First-principles data

orthorhombic AlSc2YN4 [Pmm2]; r2SCAN+rVV10; V/N: 12 A^3/atom
rhombohedral AlGaO3 [R32], neutral Ga vacancy defect, supercell of 40 atoms; r2SCAN meta-GGA; mean outward relaxation of the nearest neighbours around the defect: 0.146 Å; maximum host-atom displacement Δr_max: 0.369 Å
monoclinic Sb4SSe3Te2 [Cm]; r2SCAN+rVV10 (remark: doubtful); conduction-band effective mass: 1.14 m_e
cubic GeTe [Fm-3m], (100) surface, 18.0 Å film; DFT-LDA (remark: doubtful: it includes the strain energy of another functional's geometry); surface energy σ: 0.3 J/m2
monoclinic MoWS4 [Cm], freestanding sheet, 2 monolayers; PBE+D3(BJ); hole effective mass (harmonic mean over directions): 0.926 m_e
orthorhombic ZnCd2S2Se(100) slab [Imm2], 6.1 Å thick film; GGA-PBEsol; surface energy σ: 0.4 J/m2
tetragonal Mo5As4 [I4/m], neutral Mo vacancy defect (12-fold site), supercell of 27 atoms, under molybdenum-rich conditions; DFT-LDA (remark: doubtful: it includes the strain energy of another functional's geometry); E_f: 2.6 eV
Ag2In3 [P-3m1]; GGA-PBEsol; DOS near E_F (about ±0.4 eV): 0.357 states/eV per atom
CdCr2S4 [I41/amd], Ga substituting for Cd, 1 in 4; GGA-PBEsol (remark: doubtful: the moment doesn't fit the electron count, so bands are partly filled on this k-mesh); calculated occupied-unoccupied gap: 0.000 eV
oP10-chromium tetraboride(010) slab, 8.2 Å thick film; PET-OMat-S (machine-learned potential); surface energy σ: 4.0 J/m2
Ni3Fe [Cmmm], Cu substituting for Ni (next to 2 Fe and 10 Ni), 4.17% Cu; GGA-PBEsol; DOS near E_F (about ±0.4 eV): 1.057 states/eV per atom; DOS spin polarization near E_F: -60.05 %; net μ_spin per cell: 35.83 Bohr magnetons; maximum local spin moment: 2.663 Bohr magnetons
cubic cadmium selenide(110) slab [F-43m], 4.4 Å thick film; MS2; E_vac − E_CBM: 3.7 eV [experimental value: CdSe (wurtzite, P63mc): electron affinity = 4.95 eV (300 K)]
hexagonal WHfN2(11-20) slab [P-6m2], 8.9 Å thick film; GGA-PBEsol; DOS near E_F (about ±0.2 eV): 0.518 states/eV per atom
dhcp Al [P63/mmc], (0001) surface, 11.6 Å film; rSCAN; DOS near E_F (about ±0.2 eV): 0.460 states/eV per atom
RuMo2IrSi8 [Cmmm]; PET-OMAD-S (machine-learned potential); polycrystalline shear modulus in the Voigt-Reuss-Hill approximation: 53.89 GPa; Hill Young's modulus E_H: 145.7 GPa; highest Γ-point phonon frequency of the simulation cell: 413.4 cm^-1
Bi4Sb4Te5Se7 [P2/m]; MACE-MPA-0 (machine-learned potential) (remark: doubtful: it includes the strain energy of another functional's geometry); E_form: -0.3 eV per atom
tetragonal Al2NP(100) slab [P-4m2], 12.4 Å thick film; r2SCAN meta-GGA; E_vac − E_CBM: 4.0 eV
C14 Mn2Sc; r2SCAN meta-GGA; DOS near E_F (about ±0.4 eV): 1.038 states/eV per atom
tetragonal NiCoFe [I4mm]; MACE-MPA-0 (machine-learned potential); polycrystalline shear modulus in the Voigt-Reuss-Hill approximation: 71.88 GPa; Hill Young's modulus E_H: 189.4 GPa; c11: 299.1 GPa; c12: 70.50 GPa; c13: 141.6 GPa; c33: 251.7 GPa [experimental value: NiCoFe (Fm-3m): shear modulus = 60 GPa (polycrystal), Young's modulus = 162 GPa (polycrystal)]
RuCoNiGe6 [P3m1], As substituting for Ge (next to 1 Co, 6 Ge and 3 Ru), 1 in 24; GGA-PBE; a: 4.078 Å; unit cell dimension c: 10.10 Å; avg. dopant–NN distance (10 neighbors): 2.783 Å; relative change in mean atomic volume: 0.118 %
Sn3CuO4, freestanding sheet; PBE+D3(BJ) (remark: doubtful: it includes the strain energy of another functional's geometry); mixing enthalpy ΔH_mix with respect to SnO and CuO in the same 2D structure: 9.505 meV atom⁻¹
rock-salt silver(I) chloride(001) slab, 10.9 Å thick film; HSE06@PBE; calculated band gap: 2.6 eV [experimental value: bulk AgCl (Fm-3m): band gap = 3.27 eV (indirect)]
hexagonal zirconium mononitride [P63/mmc], Ti replacing Zr, 1 of 18 replaced; PET-OMAD-S (machine-learned potential); ΔE_sub: 0.5 eV
molybdite (molybdenum(VI) oxide), freestanding sheet, 2 monolayers; HSE06@PBE; calculated band gap: 3.3 eV [experimental value: bulk MoO3 (Pnma): band gap = 2.9 eV (direct)]
monoclinic AlGa2Li3O6 [C2/m]; GGA-PBEsol; V/N: 9 A^3/atom
hexagonal carbon dioxide [P6222]; GGA-PBE; D_calc: 2.948 g/cm^3; average nearest-neighbor distance: 1.398 Å; a: 4.291 Å; unit cell dimension c: 4.663 Å; mean interatomic distance between carbon and its 4 nearest neighbouring atoms: 1.398 Å [experimental value: CO2 (solid, Pa-3): density = 1595.2 kg/m³, or 1.5952 g/cm³ (173.15 K, solid at equilibrium with its vapour)]
orthorhombic PtHfSi(010) slab [Pnma], 7.7 Å thick film; GGA-PBEsol; electron work function: 4.6 eV
antifluorite lithium telluride(111) slab [Fm-3m], 11.2 Å thick film; HSE06@PBE; ionisation energy: 5.0 eV
orthorhombic HgCd3S2Se2 [Pmm2], P replacing S (next to 2 Cd and 2 Hg), 1 of 8 replaced; DFT-LDA (remark: doubtful: it includes the strain energy of another functional's geometry); ΔE_sub: 1.8 eV
monoclinic TiZr4C5(100) slab [C2/m], 19.0 Å thick film; GGA-PBE; surface energy σ: 3.5 J/m2
rhombohedral Ga2In3P3As2(11-20) slab [R3m], 6.1 Å thick film; GGA-PBEsol; calculated minimum direct band gap: 0.621 eV
PtTiSi2, (010)-oriented film, film thickness ~13 Å, plane indexed on the ordered lattice, Ir replacing the outermost Pt atoms; GGA-PBE; electron work function: 4.7 eV